Simulation summary

an O vacancy near the interface of Al2O3 on Ge(001), 3.4 Å into the amorphous Al2O3 from interface 2, the lower (001) face of Ge against Al2O3, at a site bonded to 3 Al
functional: HISS
remark: one site in one model; shallow levels aren't counted; a nearby site is lower; a lower state of another sort isn't counted; includes a wider rearrangement of the stack; a lower structure may be missing
q for all EF within the Ge band gap: 2 e